DFT results

At the r²SCAN+rVV10 level, acetylacetone (enol) adsorbed on 4H-SiC(0001), with one H on each top Si atom (coverage 1.02 per nm², intact) shows a shortest nonbonded distance from adsorbate H to surface H of 2.40 Å.
At the r²SCAN+rVV10 level, SiH3(NiPr2) on TiN(111) with surface NH groups at full coverage in the next nitrogen lattice positions (coverage 1.08 per nm², intact) (remark: an idealized termination) shows a shortest nonbonded distance from adsorbate H to surface H of 2.08 Å.
According to r²SCAN+rVV10, Mo(NMe2)4 adsorbed on Si(100)-(2×1), with one H on each dimer atom (coverage 0.85 per nm², intact) (remark: the gap nearly closes, so it's sensitive to the cell and method) has a shortest nonbonded distance from adsorbate H to surface H of 2.27 Å.